Calculated properties

r2SCAN run on BaB₃N₃F₂ in P-3, no. 147 finished: smallest direct gap of the r2SCAN band structure underlying the model = 5.28 eV